Simulation summary

formula	symmetry	case	functional	result
yttrium hexaboride	Pm-3m	-	TM	density of states within about 0.4 eV of the Fermi energy 0.121 states/eV per atom
VRh6Ga	P4/mmm	neutral Vac_Rh center (next to 2 Ga, 8 Rh and 2 V), 32-atom simulation cell	optB88-vdW	density of states within about 0.4 eV of the Fermi energy 0.944 states/eV per atom
AgMnSe2	P-3m1	neutral Se vacancy, 36-atom cell	DFT-PBEsol	density of states within about 0.4 eV of the Fermi energy 0.473 states/eV per atom; near-EF spin polarization 33.14 %; total spin magnetic moment of the cell 35.91 μB; maximum spin magnetic moment on a single atom 3.898 μB
VNbMo2O10	P4mm	-	DFT (r2SCAN)	density of states within about 0.4 eV of the Fermi energy 0.256 states/eV per atom; near-EF spin polarization -10.57 %; maximum spin magnetic moment on a single atom 0.652 μB